DFT results

MoAu$_3$P$_2$ (No. 8) by r2SCAN+rVV10 => net magnetization 0.0 μB/atom
HgMn4Te4 (P4/nmm) by r2SCAN+rVV10 => net magnetization 0.0 μB/atom
BaFe$_2$O$_4$ (No. 36) by r2SCAN => net magnetization 0.0 μB/atom
Co$_3$Ni (No. 221) by r2SCAN => net magnetization 1.6 μB/atom
Sb$_2$SiSe$_5$ (No. 2) by r2SCAN+rVV10 => net magnetization 0.0 μB/atom
Nb$_2$Fe$_3$Al (No. 194) by r2SCAN => net magnetization 0.0 μB/atom
SrMnGeO$_5$ (No. 19) by r2SCAN+U => net magnetization 0.4 μB/atom
Re (No. 167) by r2SCAN => net magnetization 0.0 μB/atom